{"formula": "orthorhombic BaSrPb", "sg": "Pnma", "xc": "r²SCAN", "D_calc [g cm⁻³]": 5.64, "decomposition energy ΔE_d (compound minus competing phases) [meV per atom]": -27, "cohesive energy of the solid [eV atom⁻¹]": 2.97}
{"formula": "NiCuZn3Sb3", "sg": "P3m1", "xc": "r²SCAN", "D_calc [g cm⁻³]": 7.49, "decomposition energy ΔE_d (compound minus competing phases) [meV per atom]": 71, "cohesive energy of the solid [eV atom⁻¹]": 2.66, "density of states at the Fermi energy [per eV per atom]": 0.39}
{"formula": "orthorhombic BaAl2O4", "sg": "Imm2", "xc": "r²SCAN", "r2SCAN high-frequency relative permittivity": 2.90}
{"formula": "tetragonal YNiPd2H", "sg": "P4/mmm", "xc": "r²SCAN", "computed energy band gap [eV]": 0.0}
{"formula": "hexagonal NaZnP", "sg": "P63/mmc", "xc": "PBE", "D_calc [g cm⁻³]": 3.21, "decomposition energy ΔE_d (compound minus competing phases) [meV per atom]": -91, "cohesive energy of the solid [eV atom⁻¹]": 2.33}
{"formula": "triclinic Cs3NiO2(O2)", "sg": "P-1", "xc": "r²SCAN+U", "V/N [Å3/atom]": 23}
{"formula": "monoclinic CsHgSbSe3", "sg": "P21/c", "xc": "r²SCAN+rVV10", "formation energy per atom [eV atom⁻¹]": -0.7}
{"formula": "orthorhombic Ni2MnO4", "sg": "Cmmm", "xc": "r²SCAN+U", "D_calc [g cm⁻³]": 5.51}